First-principles data

ωB97M-V/SMD//B3LYP-D4 run on reaction of Si(NH2)F2-NHSiH3 (SiN cluster model) with liquid water to break the Si-N bond, associative pathway in pure water, 3 extra explicit H2O (remark: this method missed its lab check) finished: IM3 adduct electronic energy (vs. free reactants) = -95.3 kJ/mol, electronic energy of the fourth transition state relative to the separated reactants (Si-O forms) = -55.9 kJ/mol, IM4 adduct electronic energy relative to the sum of the isolated reactant energies = -68.4 kJ/mol, electronic energy of the fifth transition state relative to the separated reactants (2 H transfers) = -35.2 kJ/mol, electronic energy of the fifth intermediate (adduct) relative to the separated reactants = -115.1 kJ/mol, electronic energy of the sixth transition state relative to the separated reactants (Si-N breaks) = -84.9 kJ/mol
ωB97M-V/SMD//B3LYP-D4 run on cleavage of the Si–O bond by aqueous F⁻ in the Si(OSiH3)2F-OSiH3 cluster model of SiO2, 3 extra explicit H2O, [etchant] = 1 M, associative pathway (remark: this method missed its lab check) finished: IM3 adduct electronic energy (vs. free reactants) = -37.5 kJ/mol, electronic energy of TS4 (Si–O bond cleavage) relative to the separated reactants = -35.1 kJ/mol, relative electronic energy of the product complex (separated reactants set to zero) = -72.8 kJ/mol
ωB97M-V/SMD//B3LYP-D4 run on aqueous reaction Si(NH2)2F-NHSiH3 + HF2⁻ (Si–N scission, SiN_x cluster model), 1 further explicit water, etchant at 1 mol/L, associative path (remark: this method missed its lab check; with so few waters the separated reactants lie too high, so the etchant seems too reactive) finished: IM3 adduct electronic energy (vs. free reactants) = -93.1 kJ/mol, Eel(TS4, H transfer) − Eel(separated reactants) = -54.5 kJ/mol, IM4 adduct electronic energy relative to the sum of the isolated reactant energies = -57.7 kJ/mol, electronic energy of the fifth transition state relative to the separated reactants (H transfer) = -41.1 kJ/mol, electronic energy of the fifth intermediate (adduct) relative to the separated reactants = -52.3 kJ/mol, electronic energy of the sixth transition state relative to the separated reactants (Si-N breaks) = -46.6 kJ/mol
ωB97M-V/SMD//B3LYP-D4 run on the aqueous cleavage of the Ge-O bond of Ge(OH)3-OSiH3 (a cluster model of SiGe's oxide) by two HF, 3 further explicit waters, etchant at 1 mol/L, its parts already together, associative path (remark: this method missed its lab check) finished: IM3 adduct electronic energy (vs. free reactants) = -67.9 kJ/mol, Eel(TS4, H transfer) − Eel(separated reactants) = -54.3 kJ/mol, IM4 adduct electronic energy relative to the sum of the isolated reactant energies = -66.4 kJ/mol, ΔE_elec of TS5 (Ge-O bond rupture) relative to infinitely separated reactants = -55.8 kJ/mol, relative electronic energy of the product complex (separated reactants set to zero) = -72.9 kJ/mol
ωB97M-V/SMD//B3LYP-D4 run on silicon nitride wet-etch step in which aqueous HF with HCl breaks the Si-N bond of the model cluster Si(NHSiH3)2F-NHSiH3, 3 more waters included explicitly, 1 mol dm⁻³ etchant with its components already associated, proceeds associatively (remark: this method missed its lab check) finished: IM3 adduct electronic energy (vs. free reactants) = -148.3 kJ/mol, Eel(TS4, H transfer) − Eel(separated reactants) = -124.3 kJ/mol, IM4 adduct electronic energy relative to the sum of the isolated reactant energies = -129.2 kJ/mol, electronic energy of the fifth transition state relative to the separated reactants (2 H transfers) = -111.4 kJ/mol, electronic energy of the fifth intermediate (adduct) relative to the separated reactants = -180.8 kJ/mol, electronic energy of the sixth transition state relative to the separated reactants (Si-N breaks) = -118.4 kJ/mol
ωB97M-V/SMD//B3LYP-D4 run on aqueous-phase Si–N bond breaking by HF in silicon nitride modeled by the SiF3-N(SiH3)2 cluster, 3 extra explicit H2O, [etchant] = 1 M, associative pathway (remark: this method missed its lab check) finished: IM3 adduct electronic energy (vs. free reactants) = -100.5 kJ/mol, electronic energy of TS4 (Si–N bond cleavage) relative to the separated reactants = -77.1 kJ/mol, relative electronic energy of the product complex (separated reactants set to zero) = -99.8 kJ/mol
ωB97M-V/SMD//B3LYP-D4 run on aqueous-phase silicon–nitrogen bond hydrolysis assisted by H2SO4 in silicon nitride modeled as the Si(NH2)2F-NHSiH3 cluster, 3 more waters included explicitly, 1 mol dm⁻³ etchant with its components already associated, proceeds associatively (remark: this method missed its lab check) finished: IM3 adduct electronic energy (vs. free reactants) = -152.6 kJ/mol, Eel(TS4, H transfer) − Eel(separated reactants) = -146.7 kJ/mol, IM4 adduct electronic energy relative to the sum of the isolated reactant energies = -147.2 kJ/mol, electronic energy of the fifth transition state relative to the separated reactants (2 H transfers) = -131.7 kJ/mol, electronic energy of the fifth intermediate (adduct) relative to the separated reactants = -207.0 kJ/mol, electronic energy of the sixth transition state relative to the separated reactants (Si-O breaks) = -123.8 kJ/mol
ωB97M-V/SMD//B3LYP-D4 run on reaction of Si(OH)3–NHBH2 (model compound for SiBN) with HF and the H3O⁺ ion that cleaves the Si–N linkage in water, 3 more waters included explicitly, 1 mol dm⁻³ etchant with its components already associated, proceeds associatively (remark: this method missed its lab check) finished: IM3 adduct electronic energy (vs. free reactants) = -47.1 kJ/mol, electronic energy of TS4 (Si–N bond cleavage) relative to the separated reactants = -43.4 kJ/mol, relative electronic energy of the product complex (separated reactants set to zero) = -111.6 kJ/mol